Computed values

1. Ni growth on Ni(111) by thermal ALD, half-cycle A: Ni(CO)4, half-cycle B: O3, doses: 10 Pa for 2 s then 100 Pa for 10 s, with 5 s purges: a mean-field microkinetic model on r2SCAN+rVV10//rev-vdW-DF2 (worse than guessing on published processes) (remark: this model missed its lab check; the growth of metal is probably false, as such processes give oxides; the model has no sink for the precursor's carbon, so any that stays limits growth; saturation is unsure, as dense layers rebuild the surface; unlimited, CVD-like growth from an endless supply of gas, with solid C favoured) net growth per cycle (GPC) of Ni at 200 °C 870 atoms/nm², net growth per cycle (GPC) of Ni at 300 °C 64000 atoms/nm², net growth per cycle (GPC) of Ni at 400 °C 160000 atoms/nm²
2. thermal ALD of NiSi on Ni/Si-terminated NiSi(010) (axes b < a < c) from Ni(iPr-amd)2, then SiH4, then H2, doses: 10 Pa for 2 s then 100 Pa for 10 s then 100 Pa for 10 s, with 5 s purges, iPr-amd: N,N'-diisopropylacetamidinate: a mean-field microkinetic model on RPBE//rev-vdW-DF2 (worse than guessing on published processes) (remark: this model missed its lab check; may include a sideways shift of the top layer, which this method favours; growth from the precursor alone may be false; the precursor already loosens a ligand as it lands; the model has no sink for the precursor's carbon, so any that stays limits growth; no growth of NiSi; that may be false, as this functional puts deposition too far uphill) net growth per cycle (GPC) of Ni at 100 °C 0.00 atoms/nm², net growth per cycle (GPC) of Si at 100 °C 0.00 atoms/nm², net growth per cycle (GPC) of Ni at 200 °C 0.00 atoms/nm², net growth per cycle (GPC) of Si at 200 °C 0.00 atoms/nm², net growth per cycle (GPC) of Ni at 300 °C 0.00 atoms/nm², net growth per cycle (GPC) of Si at 300 °C 0.00 atoms/nm²
3. thermal ALD of NiSi2 on Si-terminated NiSi2(111) from NiCl2, then SiH2I2, doses: 10 Pa for 2 s then 100 Pa for 10 s, with 5 s purges: a mean-field microkinetic model on RPBE//rev-vdW-DF2 (worse than guessing on published processes) (remark: this model missed its lab check; growth may be false or begin too cold, as the functionals may put it too far downhill; growth from the precursor alone may be false; some by-products' volatility is assumed; saturation is unsure, as dense layers rebuild the surface; no growth of NiSi2; not yet steady) net growth per cycle (GPC) of Ni at 300 °C 0.0063 atoms/nm², net growth per cycle (GPC) of Si at 300 °C 0.00 atoms/nm²
4. thermal ALD of Ni2Si on Ni-terminated δ-Ni2Si(100) (axes b < a < c) from Ni(dmap)2, then SiH4, doses: 10 Pa for 2 s then 100 Pa for 10 s, with 5 s purges, dmap: 1-dimethylamino-2-propoxide: a mean-field microkinetic model on rev-vdW-DF2 (worse than guessing on published processes) (remark: this model missed its lab check; growth from the precursor alone may be false; the model has no sink for the precursor's carbon, so any that stays limits growth; saturation is unsure, as dense layers rebuild the surface; no growth of Ni2Si, with solid SiO2 favoured; that may be false, as this functional puts deposition too far uphill; not yet steady) net growth per cycle (GPC) of Ni at 200 °C 0.00 atoms/nm², net growth per cycle (GPC) of Si at 200 °C 0.0057 atoms/nm²